DD-PBE0 on HSE06 geometries predicts that the phosphorus–oxygen complex (P_Si–O_i) in beta-silicon nitride (charge 0, spin 1/2, about Cs symmetry, nucleus: N with 2 Si at 1.72 Å, with the most spin) has an isotropic ¹⁴N hfcc of 23.5 MHz, an axial part b of the ¹⁴N hyperfine interaction (A∥ = a_iso + 2b) of 37.5 MHz, a ¹⁴N quadrupole coupling constant e²qQ/h of 5.26 MHz and a Voronoi spin population of the atom of 0.789 electrons.
PBEsol on HSE06 geometries gives As on N's site in wurtzite AlN [P63mc] (charge +2, spin 1, about Cs symmetry, nucleus: N with 4 Al at 1.85 to 1.91 Å, 3.13 Å from the atom with the most spin, mean of 2 alike) an isotropic ¹⁴N hfcc of 2.95 MHz, an axial part b of the ¹⁴N hyperfine interaction (A∥ = a_iso + 2b) of 2.67 MHz, a ¹⁴N quadrupole coupling constant e²qQ/h of -0.43 MHz and a Voronoi spin population of the atom of 0.101 electrons.
HSE predicts that a vacancy of N next to a vacancy of Si in Si2N2O [Cmc21] (charge +1, spin 1, about C1 symmetry, nucleus: N with 1 N at 1.40 Å and 2 Si at 1.87 to 1.93 Å, 3.67 Å from the atom with the most spin) has an isotropic ¹⁴N hfcc of 9.86 MHz, an axial part b of the ¹⁴N hyperfine interaction (A∥ = a_iso + 2b) of 10.9 MHz, a ¹⁴N quadrupole coupling constant e²qQ/h of 4.08 MHz, an asymmetry parameter of the electric-field-gradient (EFG) tensor of 0.63, a Voronoi spin population of the atom of 0.410 electrons and an integrated s spin density inside the atomic PAW sphere of 0.012 electrons.
HSE gives N on Ga's site in wurtzite GaN [P63mc] (charge -1, spin 1/2, about Cs symmetry, nucleus: N with 2 N at 1.46 Å, part of the defect and with the most spin) an isotropic ¹⁴N hfcc of 45.9 MHz, an axial part b of the ¹⁴N hyperfine interaction (A∥ = a_iso + 2b) of 40.6 MHz, a ¹⁴N quadrupole coupling constant e²qQ/h of 4.56 MHz, an asymmetry parameter of the electric-field-gradient (EFG) tensor of 0.35, a Voronoi spin population of the atom of 0.693 electrons and an integrated s spin density inside the atomic PAW sphere of 0.025 electrons.
DD-PBE0 on HSE06 geometries gives the nitrogen–hydrogen complex (N_O–H_i) in hafnium silicate (HfSiO4) [I4_1/amd, no. 141] (charge +1, spin 1/2, about C1 symmetry, nucleus: N with 1 H at 1.03 Å, 1 Si at 1.75 Å and 2 Hf at 2.23 to 2.69 Å, part of the defect and with the most spin) (remark: this charge is never the stable one) an isotropic ¹⁴N hfcc of 25.5 MHz, an axial part b of the ¹⁴N hyperfine interaction (A∥ = a_iso + 2b) of 38.4 MHz, a ¹⁴N quadrupole coupling constant e²qQ/h of 4.69 MHz and a Voronoi spin population of the atom of 0.742 electrons.